Simulation summary

formula & system & theory & remark & total energy difference with respect to the polar Pca2_1 polymorph [meV per formula unit] \\
\hline
tetragonal P42/nmc Hf$_{0.25}$Zr$_{0.75}$O$_{2}$ with Ti substituting 6.25% of the cations & unstressed, disorder represented by a single Zr$_{23}$Hf$_{7}$Ti$_{2}$O$_{64}$ quasirandom cell & HSE06 on r²SCAN+rVV10 geometries & the same calculation in r2SCAN+rVV10 missed its lab check & 28.5 \\
HfO$_{2}$ + 6.25 at.% Sr + 6.25 at.% W (cation basis), orthorhombic Pbca, antipolar & unstressed, disorder represented by a single Hf$_{28}$Sr$_{2}$W$_{2}$O$_{64}$ quasirandom cell & HSE06 on r²SCAN+rVV10 geometries & not checked against measurements & -9.7 \\
Ba/Ta co-doped tetragonal ZrO$_{2}$ (P42/nmc) with 3.12% Ba and 6.25% Ta on the cation sites & unstressed, disorder represented by a single Zr$_{29}$Ta$_{2}$BaO$_{64}$ quasirandom cell & DFT-PBEsol & the same calculation in r2SCAN+rVV10 missed its lab check & 21.5 \\
Tb-doped antipolar orthorhombic Pbca HfO$_{2}$ with 6.25% Tb on the cation sites and 1.56% charge-compensating O vacancies on the O sites & unstressed, disorder represented by a single Hf$_{30}$Tb$_{2}$O$_{63}$ quasirandom cell & r²SCAN+rVV10 & not checked against measurements & -15.3 \\